Crystal & Symmetry & Theory & Result \\
\hline
WSe2 & P63mc, #186 & r²SCAN+rVV10 & dNN(W–Se) 2.53 angstrom \\
BaCe2ZnS5 & I4/mcm, #140 & r2SCAN meta-GGA & dNN(Zn–S) 2.29 angstrom; dNN(Ce–S) 2.80 angstrom; dNN(Ba–S) 3.40 angstrom \\
Rh2(SO4)3 & R-3, #148 & r2SCAN meta-GGA & dNN(S–O) 1.47 angstrom; dNN(Rh–O) 2.00 angstrom \\
Y4Ga2O9 & P21/c & r2SCAN meta-GGA & dNN(Ga–O) 1.81 angstrom; dNN(Y–O) 2.19 angstrom \\
LaRhAs & I41md, #109 & r2SCAN meta-GGA & dNN(Rh–As) 2.46 angstrom; dNN(La–As) 3.21 angstrom \\
HgInPSe & R3m, #160 & r²SCAN+rVV10 & dNN(Hg–P) 2.47 angstrom; dNN(In–P) 2.55 angstrom; dNN(In–Se) 2.62 angstrom \\
Sr2NiRhO6 & I4/m, #87 & r²SCAN+U & dNN(Rh–O) 1.92 angstrom; dNN(Ni–O) 2.01 angstrom; dNN(Sr–O) 2.57 angstrom \\
CdBe4Te5 & I-4m2 & r²SCAN+rVV10 & dNN(Be–Te) 2.45 angstrom; dNN(Cd–Te) 2.78 angstrom \\
Ni3Mo2O8(SeO3) & P-1, #2 & r²SCAN+U & dNN(Se–O) 1.66 angstrom; dNN(Mo–O) 1.72 angstrom; dNN(Ni–O) 1.98 angstrom \\
Lu2O2(O2) & C2/m & r2SCAN meta-GGA & O–O nearest-neighbor distance 1.47 angstrom; dNN(Lu–O) 2.20 angstrom \\
GaAlS3 & Cc & r2SCAN meta-GGA & dNN(Al–S) 2.18 angstrom; dNN(Ga–S) 2.20 angstrom \\
KV(SO4)2 & C2/m, #12 & r²SCAN+U & dNN(S–O) 1.45 angstrom; dNN(V–O) 2.00 angstrom; dNN(K–O) 2.83 angstrom \\